At the derived from HSE06, and from the study of self-trapping (r2SCAN, with the carrier's self-interaction removed), with any spin-orbit correction level, orthorhombic perovskite YScO3 shows a calculated band gap, with any spin-orbit shift, less the depth of the self-trapped hole's level of 4.49 eV.
At the derived from HSE06, and from the study of self-trapping (r2SCAN+rVV10, with the carrier's self-interaction removed), with any spin-orbit correction level, CsSH in P21/m shows a calculated band gap, with any spin-orbit shift, less the depth of the self-trapped hole's level of 1.77 eV.
According to derived from HSE06, and from the study of self-trapping (r2SCAN, with the carrier's self-interaction removed), with any spin-orbit correction, wolframite-type ScTaO4 has a calculated band gap, with any spin-orbit shift, less the depth of the self-trapped hole's level of 4.07 eV.
According to derived from HSE06, and from the study of self-trapping (r2SCAN, with the carrier's self-interaction removed), with any spin-orbit correction, Hf7SiO16 in P1 has a calculated band gap, with any spin-orbit shift, less the depth of the self-trapped hole's level of 3.79 eV.
According to derived from HSE06, and from the study of self-trapping (r2SCAN, with the carrier's self-interaction removed), with any spin-orbit correction, Sr5Ag2O8 in I4/mmm has a calculated band gap, with any spin-orbit shift, less the depth of the self-trapped hole's level of 1.49 eV.
According to derived from HSE06, and from the study of self-trapping (r2SCAN, with the carrier's self-interaction removed), with any spin-orbit correction, K4Bi2O5 in P-1 has a calculated band gap, with any spin-orbit shift, less the depth of the self-trapped hole's level of 2.31 eV.
According to derived from HSE06, and from the study of self-trapping (r2SCAN, with the carrier's self-interaction removed), with any spin-orbit correction, Li2ZnGeO4 in Pc has a calculated band gap, with any spin-orbit shift, less the depth of the self-trapped hole's level of 3.85 eV.
According to derived from HSE06, and from the study of self-trapping (r2SCAN, with the carrier's self-interaction removed), with any spin-orbit correction, Ba2Cu2O3 in C2/m has a calculated band gap, with any spin-orbit shift, less the depth of the self-trapped hole's level of 2.68 eV.
At the derived from HSE06, and from the study of self-trapping (r2SCAN, with the carrier's self-interaction removed), with any spin-orbit correction level, RbKCO3 in P21/c shows a calculated band gap, with any spin-orbit shift, less the depth of the self-trapped hole's level of 3.61 eV.
According to derived from HSE06, and from the study of self-trapping (r2SCAN+rVV10, with the carrier's self-interaction removed), with any spin-orbit correction, witherite (BaCO3) in Pnma has a calculated band gap, with any spin-orbit shift, less the depth of the self-trapped hole's level of 4.39 eV.
According to derived from HSE06, and from the study of self-trapping (r2SCAN, with the carrier's self-interaction removed), with any spin-orbit correction, PbZr3O7 in P21/m has a calculated band gap, with any spin-orbit shift, less the depth of the self-trapped hole's level of 2.24 eV.